{"formula": "BiSc2SbO8", "sg": "P2/c", "xc": "an optimally tuned hybrid with spin-orbit coupling", "computed energy gap [eV]": 3.87}
{"formula": "TaNiB2", "sg": "Cmcm", "case": "(111) surface", "xc": "r²SCAN", "surface formation energy [J m⁻²]": 2.90}
{"formula": "LaYB2O6", "sg": "P-1", "case": "site: Y", "xc": "PBEsol, at the ground state's structure", "Ce(III) 5d level depth below EC (est.) [eV]": 0.76}
{"formula": "SrBi3", "sg": "Pm-3m", "xc": "r2SCAN+rVV10", "shear modulus G [GPa]": 14, "elastic modulus (E) [GPa]": 38}
{"formula": "L12 lanthanum tristannide", "xc": "r²SCAN", "density ρ [g/cm³]": 7.43, "energy relative to competing phases [meV per atom]": 3, "cohesive energy Ec [eV/atom]": 3.99, "density of states at the Fermi level [per eV per atom]": 0.71}
{"formula": "HfTi2N3", "sg": "Cmmm", "case": "(100) facet", "xc": "r²SCAN", "work function Φ [eV]": 2.44}
{"formula": "Ge28Sb3", "sg": "R3m", "xc": "r2SCAN+rVV10", "formation energy per atom [eV/atom]": 0.05}
{"formula": "Li7AlNb2O10", "sg": "P-1", "xc": "r²SCAN", "density ρ [g/cm³]": 3.89, "energy relative to competing phases [meV per atom]": 18, "cohesive energy Ec [eV/atom]": 5.47}
{"formula": "Pa2UTa3C6", "sg": "P63/mcm", "case": "neutral carbon monovacancy (V_C)", "xc": "r²SCAN", "vacancy-induced change in total magnetic moment [μB]": 1.21}
{"formula": "Cs6Li5AlAs2Te2Se2", "sg": "Pma2", "xc": "r2SCAN+rVV10", "formation energy per atom [eV/atom]": -1.15}
{"formula": "LaMg2Ru", "sg": "Cmcm", "case": "(021) facet", "xc": "r²SCAN", "work function Φ [eV]": 2.85}
{"formula": "Lu2MgNiO6", "sg": "P21/c", "xc": "r2SCAN+U", "formation energy per atom [eV/atom]": -2.82}